Relaxed structures from a DFT study of the gas-phase abstraction Ti(CH3CH(CH3)O)4 + CH3 → Ti(CH3CH(CH2)O)(CH3CH(CH3)O)3 + CH4

They can include metastable forms and fragments. Learned potentials proposed many of the starting structures.

A free molecule (12 C, 27 H, 4 O and 1 Ti atoms, doublet), relaxed in ωB97X-D3(BJ):
44
pbc="F F F"
Ti 0.791 -0.117 -0.299
C 2.625 0.866 2.146
H 2.679 1.139 3.205
H 2.585 1.661 1.395
C 2.866 -0.545 1.712
H 3.964 -0.696 1.61
C 2.338 -1.572 2.713
H 2.792 -1.423 3.706
H 1.244 -1.478 2.806
H 2.575 -2.59 2.368
O 2.311 -0.79 0.43
C -2.725 0.767 1.194
H -3.123 -0.238 1.407
H -2.801 0.949 0.111
H -3.35 1.509 1.716
C -1.274 0.864 1.651
H -0.884 1.87 1.402
C -1.111 0.629 3.147
H -0.05 0.707 3.431
H -1.684 1.371 3.725
H -1.471 -0.378 3.415
O -0.499 -0.092 0.944
C -0.879 2.392 -2.071
H -1.204 3.045 -2.897
H -1.257 1.374 -2.265
H -1.331 2.761 -1.138
C 0.643 2.373 -1.956
H 0.999 3.4 -1.753
C 1.318 1.854 -3.221
H 2.411 1.847 -3.095
H 1.07 2.49 -4.086
H 0.985 0.825 -3.432
O 1.031 1.583 -0.842
C -2.017 -1.726 -2.104
H -2.707 -2.554 -2.334
H -2.365 -1.227 -1.185
H -2.056 -1.002 -2.932
C -0.596 -2.241 -1.91
H -0.254 -2.721 -2.845
C -0.488 -3.247 -0.767
H -1.107 -4.137 -0.966
H 0.557 -3.568 -0.638
H -0.831 -2.787 0.174
O 0.28 -1.15 -1.672

The reactants' complex (13 C, 31 H, 4 O and 1 Ti atoms, doublet), relaxed in ωB97X-D3(BJ):
49
pbc="F F F"
Ti -0.012 0.318 0.375
C 1.903 -0.921 3.208
H 1.131 -0.659 3.948
H 1.507 -1.734 2.578
H 2.793 -1.29 3.742
C 2.25 0.29 2.349
H 2.627 1.096 3.005
C 3.313 -0.022 1.299
H 4.252 -0.344 1.777
H 3.521 0.868 0.686
H 2.97 -0.828 0.63
O 1.08 0.793 1.725
C -1.234 -2.399 -1.574
H -2.273 -2.076 -1.407
H -1.253 -3.337 -2.151
H -0.718 -1.63 -2.171
C -0.514 -2.594 -0.243
H -1.053 -3.357 0.349
C 0.932 -3.043 -0.431
H 0.977 -4.002 -0.97
H 1.427 -3.171 0.544
H 1.486 -2.288 -1.011
O -0.554 -1.393 0.512
C 1.534 2.709 -1.51
H 1.899 2.776 -0.473
H 0.486 3.049 -1.524
H 2.133 3.389 -2.137
C 1.628 1.274 -2.017
H 2.685 0.949 -1.979
C 1.114 1.117 -3.444
H 0.059 1.43 -3.504
H 1.182 0.066 -3.762
H 1.703 1.733 -4.143
O 0.896 0.412 -1.166
C -3.62 0.569 0.447
H -3.286 -0.446 0.177
H -3.607 0.647 1.544
H -4.654 0.706 0.092
C -2.694 1.612 -0.169
H -3.046 2.618 0.124
C -2.653 1.532 -1.693
H -2.293 0.541 -2.016
H -3.654 1.694 -2.122
H -1.972 2.295 -2.1
O -1.386 1.473 0.356
C -1.747 -0.11 3.571
H -1.558 -0.943 2.891
H -1.214 0.832 3.425
H -2.494 -0.203 4.362
